DFT results

rutile-type tantalum dioxide by LAK -> electronic density of states near the Fermi level (within about 0.2 eV) 0.355 states/eV per atom
La2MnO2 (space group I4/mmm) by DFT-LDA (remark: not the ground state) -> electronic density of states near the Fermi level (within about 0.2 eV) 1.210 states/eV per atom, spin polarisation near the Fermi level -67.44 %, maximum site-projected spin moment 4.016 Bohr magnetons
ScInZr2C4 (space group Cmmm) by DFT (PBEsol) -> electronic density of states near the Fermi level (within about 0.2 eV) 0.536 states/eV per atom, modulus of rigidity (Hill average) 93.14 GPa, aggregate Young's modulus Y (VRH) 240.5 GPa, Poisson's ratio (Voigt–Reuss–Hill average) 0.291, polycrystalline longitudinal sound velocity 7.083 km s⁻¹, transverse elastic wave velocity in the polycrystal 3.844 km s⁻¹
NbRh (space group P4/mmm), +1.6% biaxial strain in the (100) plane, other dimensions held by DFT-LDA -> electronic density of states near the Fermi level (within about 0.2 eV) 0.833 states/eV per atom, average Fermi velocity 6.063 10⁵ m/s, energy difference ΔE with respect to the unstrained lattice 14.48 meV per atom, mean in-plane stress (negative in compression) 9.231 GPa
ZnZr3 (space group P63/mmc), on the lattice of MgZr3 by SG4 (remark: doubtful: the average over energy may be far from the value at the Fermi level itself, and can even change the other way) -> electronic density of states near the Fermi level (within about 0.2 eV) 1.315 states/eV per atom
MgRh2NiC (space group P4/mmm) by DFT (PBEsol) -> electronic density of states near the Fermi level (within about 0.2 eV) 0.253 states/eV per atom, modulus of rigidity (Hill average) 101.9 GPa, aggregate Young's modulus Y (VRH) 264.1 GPa, elastic stiffness constant C11 421.9 GPa, elastic stiffness constant C12 133.2 GPa, elastic stiffness constant C13 121.5 GPa
CaNiPN (space group P4/nmm) by HSE06 hybrid DFT -> electronic density of states near the Fermi level (within about 0.2 eV) 0.281 states/eV per atom, modulus of rigidity (Hill average) 65.00 GPa, aggregate Young's modulus Y (VRH) 167.0 GPa, elastic stiffness constant C11 206.2 GPa, elastic stiffness constant C12 79.04 GPa, elastic stiffness constant C13 80.16 GPa
NbCdBr4 (space group C2/m), on the lattice of NbCdI4 by LAK -> electronic density of states near the Fermi level (within about 0.2 eV) 0.770 states/eV per atom
TaNbGe (space group Fmmm), on the lattice of TaNbSi by DFT (PBEsol) -> electronic density of states near the Fermi level (within about 0.2 eV) 0.669 states/eV per atom
CaPtSn (space group P4/nmm) by HSE06 hybrid DFT -> electronic density of states near the Fermi level (within about 0.2 eV) 0.448 states/eV per atom
LiZr3 (space group P63/mmc) by SG4 (remark: doubtful: the average over energy may be far from the value at the Fermi level itself, and can even change the other way) -> electronic density of states near the Fermi level (within about 0.2 eV) 1.282 states/eV per atom
Heusler ScNi2Sn by DFT-LDA -> electronic density of states near the Fermi level (within about 0.2 eV) 0.649 states/eV per atom, average Fermi velocity 3.764 10⁵ m/s